With PET-OMat-S (machine-learned potential), we obtain for ZnCu2Al2Se6 (space group P1) a formation energy of -0.53 eV per atom.

Calculations on La4Sn2O (space group I4/mmm) with BEEF-vdW (remark: doubtful: it includes the strain energy of another functional's geometry) yield a formation energy of -1.32 eV per atom.

Calculations on Ni3Cu3Sn2 (space group Pmmm) with r²SCAN yield a formation energy of -0.03 eV per atom.

With MACE-MPA-0 (machine-learned potential), we obtain for TiGeO4 (space group I-4) a formation energy of -2.48 eV per atom.

With MS1, we obtain for Ta6S (space group P-1) (remark: doubtful: it includes the strain energy of another functional's geometry) a formation energy of -0.22 eV per atom.

Calculations on Cd2Si (space group Fm-3m) with HSE06 yield a formation energy of 0.23 eV per atom.

Calculations on MgCdHg2Te4 (space group Pmm2) with r²SCAN yield a formation energy of -0.49 eV per atom.

With MACE-MPA-0 (machine-learned potential), we obtain for Ti2Pd4Ni2B (space group I4/mmm) a formation energy of -0.41 eV per atom.

Calculations on CdHg3S2TeSe (space group Imm2) (Imm2 order with 50% unlike pairs) with r²SCAN (remark: doubtful) yield a formation energy of -0.31 eV per atom.

Calculations on LiCaBN2 (space group I-4m2) with PBEsol yield a formation energy of -1.00 eV per atom.

With HSE06, we obtain for Pb2HgSn3S6 (space group C2/m) (remark: doubtful: it includes the strain energy of another functional's geometry) a formation energy of -0.35 eV per atom.

Calculations on Pd5AuC2 (space group C2) with MACE-MPA-0 (machine-learned potential) yield a formation energy of 0.33 eV per atom.

Calculations on MgHg2SSe2 (space group P3m1) with r²SCAN (remark: doubtful) yield a formation energy of -0.52 eV per atom.

Calculations on Pd6NiAl (space group P4/mmm) with PET-OMat-S (machine-learned potential) yield a formation energy of -0.30 eV per atom.

With rev-vdW-DF2, we obtain for BiCl5 (space group P6_3/mmc) a formation energy of -0.59 eV per atom.

With r²SCAN, we obtain for Nb2CoZn (space group P4/mmm) a formation energy of -0.01 eV per atom.

With vdW-DF3-opt1, we obtain for TaWHf2C4 (space group C2/m) (remark: doubtful: it includes the strain energy of another functional's geometry) a formation energy of -0.74 eV per atom.

With TM, we obtain for CoSn2Si2 (space group C2/m) (remark: doubtful: it includes the strain energy of another functional's geometry) a formation energy of -0.04 eV per atom.

With rMS-RPBEl, we obtain for In6PAs2Sb3 (space group P1) (remark: doubtful: it includes the strain energy of another functional's geometry) a formation energy of -0.14 eV per atom.

Calculations on CeNiAl (space group P-62m) with HSE06 yield a formation energy of -0.62 eV per atom.

Calculations on La2PdHgSb2O2 (space group P-4m2) with BLYP (remark: doubtful: it includes the strain energy of another functional's geometry) yield a formation energy of -1.84 eV per atom.

With WC, we obtain for Ag2CdSiSe4 (space group I-42m) a formation energy of -0.31 eV per atom.

With PBEsol, we obtain for CoAl2SeO8 (space group Cmmm) a formation energy of -1.76 eV per atom.

Calculations on BePb3S4 (space group I-42m) with r²SCAN yield a formation energy of -0.53 eV per atom.

With PBEsol, we obtain for CoAu2Cu3Sn6 (space group P3m1) a formation energy of -0.13 eV per atom.

With r²SCAN, we obtain for Cd4Be3S6Se (space group R3m) a formation energy of -0.81 eV per atom.

With PET-OMat-S (machine-learned potential), we obtain for La2Ni4AlSi3 (space group P-4m2) a formation energy of -0.75 eV per atom.

With GAM, we obtain for Sc4Ru3Pd (space group I4/mmm) a formation energy of -0.52 eV per atom.

With SevenNet-0 (machine-learned potential), we obtain for In3Al4As4Sb3 (space group R3m) a formation energy of -0.25 eV per atom.

Calculations on Zn2Pb2AsP2Sb (space group P1) with PBEsol yield a formation energy of 0.05 eV per atom.

Calculations on Ag2HgPbSe4 (space group Pmn21) with SevenNet-0 (machine-learned potential) yield a formation energy of -0.17 eV per atom.

With RPA@r2SCAN, we obtain for Ga3BN2As2 (space group Pm) a formation energy of -0.27 eV per atom.